Simulation summary

We ran r2SCAN on Cu2HgSiTe2S2 in C2 (at 300 K) and found that its phonon thermal conductivity along the a axis is 1.1 W/m·K, its κ$_{lat}$ (b axis) is 1.4 W/m·K and its κ$_{lat}$ (c axis) is 1.4 W/m·K.
We ran r2SCAN on IrPSe in Pca2$_{1}$ (absolute temperature 300 K) and found that its phonon thermal conductivity is 32 W/m·K, its lattice thermal conductivity without isotope scattering is 33 W/m·K, its lattice thermal conductivity at a grain size of 100 nm is 14 W/m·K, its lattice thermal diffusivity (D$_{lat}$) is 15 mm²/s, its volumetric specific heat at constant volume is 2.18 MJ/(m³ K) and its C$_{v}$-weighted anharmonic phonon linewidth as % of frequency is 0.20.